DFT results

AlGaIn4As2P4 (space group Cm, No. 8) by PET-OMAD-S (machine-learned potential) → incompressibility 65 GPa
L12 Ni3Pd, Au atom occupying a Ni lattice site, doped with 16.7% gold by PBEsol → mean density of states in a window of roughly ±0.4 eV centred on EF 1.473 states/eV per atom, spin polarization near EF -62.05 %, net μ_spin per cell 3.809 μB, largest atomic spin magnetic moment 0.795 μB
CuRu2Ti (space group P4/mmm, No. 123) by SevenNet-l3i5 (machine-learned potential) → cell volume per atom 14.1 Å3/atom
(001)-oriented rock-salt ZnO surface, 12.8 Å slab by HSE06@PBE → calculated Eg^dir 3.757 eV; vs experiment: bulk ZnO (P63mc): band gap 3.37 eV (300 K)
PdIr3Co6 (space group Pm) by PBEsol → crystallographic density Dx 14.10 g/cm3, mean NN distance 2.501 Å, lattice constant a 4.532 Å, lattice parameter b 2.610 Å, cell parameter along the c axis 10.43 Å, angle β between the conventional lattice vectors a and c 98.36 degrees
Mn3Ge (space group Pm-3m, No. 221), Si atom occupying a Ge lattice site, doped with 12.5% silicon by PBEsol → mean density of states in a window of roughly ±0.4 eV centred on EF 1.081 states/eV per atom, spin polarization near EF 47.34 %, net μ_spin per cell 40.4 μB, largest atomic spin magnetic moment 1.713 μB
(10-10)-oriented ZnMg2O3 surface (space group P-3m1, No. 164), 5.2 Å slab by PBEsol → electron affinity 4.26 eV
(11-20)-oriented MoP surface (space group P-6m2, No. 187), 6.4 Å slab by CHGNet 0.3.0 (machine-learned potential) → surface formation energy 1.16 J/m²
RuIrBr6 (space group P-31m), neutral Br interstitial, 24-atom cell by r2SCAN+D3(BJ) → mean density of states in a window of roughly ±0.4 eV centred on EF 0.229 states/eV per atom
MoW2Si3Ge3 (space group C2, No. 5) by PET-MAD-S 1.6 (machine-learned potential) → formation enthalpy -0.08 eV per atom
(010)-oriented NbAlO4 surface (space group Pbcn, No. 60), 16.9 Å slab by PBE0 → valence band maximum below the vacuum level 8.27 eV
3R-MoSSe (space group R3m), sheet, 1 layer by rVV10 → energy of cleavage 0.48 J/m²
Mo2W3, (100)-oriented slab, film thickness ~13 Å, {211}-oriented with respect to the parent cubic axes by r2SCAN+rVV10 → calculated bandgap energy 0.00 eV
Al4AsP2Sb (space group Pmm2, No. 25) by PBEsol → effective mass of electrons 0.26 m_0
Al8AsP3Bi4 (space group R3m, No. 160) by PBE → mixing energy relative to Al2AsBi and Al2PBi in the R3m structure 1.128 meV atom⁻¹
Na3LiB4O8 (space group P1) by PBEsol → mean separation ⟨d⟩ between sodium and its 4 closest neighbors 2.277 Å
TiSiO4 (space group C2, No. 5), N atom occupying an O lattice site (site 1 of 2), +0.5% biaxial strain in the (110) plane (cubic {100}), 25% N substitution by BLYP → net μ_spin per cell 1 μB, largest atomic spin magnetic moment 0.515 μB
Pb3SiC2 (space group P3m1, No. 156), two-dimensional (2D) nanosheet, 1L by rev-vdW-DF2 → formation enthalpy 0.84 eV per atom
(11-20)-oriented HgCd2SeTe2 surface (space group P3m1, No. 156), 6.7 Å slab by PBE → valence band maximum below the vacuum level 5.19 eV
MnCdSe2 (space group R3m, No. 160) by PBE → magnetic moment per atom 1.25 Bohr magnetons per atom
(11-20)-oriented SrSi2 surface (space group R-3m, No. 166), 7.8 Å slab by r2SCAN+D3(BJ) (remark: doubtful: it includes the strain energy of another functional's geometry) → surface formation energy 1.13 J/m²
(11-20)-oriented NiTiSi4 surface (space group R-3m, No. 166), 9.1 Å slab by r2SCAN → vacuum work function 4.71 eV
(11-20)-oriented trigonal NbLiO3 surface, 7.7 Å slab by PBE → electron affinity 4.27 eV; vs experiment: NbLiO3 (R3c): electron affinity 1.5 eV
Sr3Mg3N4 (space group P2/m) by PBE → lattice constant a 5.841 Å, lattice parameter b 3.914 Å, cell parameter along the c axis 8.253 Å
InGa3PAs2Sb (space group Pmm2) by MACE-MPA-0 (machine-learned potential) → incompressibility 58 GPa
AlB2 (space group P6/mmm, No. 191), Zn atom occupying an Al lattice site, on 1 of 18 sublattice sites by PET-OMat-S (machine-learned potential) → substitutional energy 0.88 eV
Pb2CGe (space group R3m, No. 160) by SevenNet-l3i5 (machine-learned potential) → arithmetic mean of the Voigt and Reuss shear moduli 10.30 GPa, polycrystalline Young's modulus (Hill) 28.53 GPa, elastic stiffness coefficient c11 58.54 GPa, elastic stiffness coefficient c12 32.29 GPa, elastic stiffness coefficient c13 34.23 GPa, elastic stiffness coefficient c33 55.68 GPa
Cs2O, (11-20)-oriented slab, thickness ~8 Å, Rb replacing the outermost Cs atoms by HSE06@PBE → calculated Eg^dir 1.672 eV
2H-MnBaO3 (space group P63/mmc, No. 194) by PBE (remark: doubtful: the gap is so narrow that the bands may be crossed or inverted) → calculated bandgap energy 0.13 eV
CdZn3O4 (space group P3m1), Al substituting for Zn (site 1 of 6), 16.7% Al by r2SCAN (remark: doubtful) → cell parameter along the c axis 21.59 Å
(100)-oriented NiTiGe surface (space group Pnma, No. 62), 9.3 Å slab by PET-OMat-S (machine-learned potential) → surface formation energy 1.95 J/m²
hessite (Ag2Te), (010) surface plane, 4.4 Å slab by revPBE (remark: doubtful: it includes the strain energy of another functional's geometry) → surface formation energy 0.20 J/m²